First-principles data

crystal; system; method; remark; segregation energy ΔE_seg from a bulk Cu substitutional site (negative if bound) [eV]
Ga impurity in the Σ5 (001) twist GB of fcc Cu; substituting on the most compressed Cu site, one solute atom per 0.64 nm²; DFT-r2SCAN; this method missed its lab check; 0.04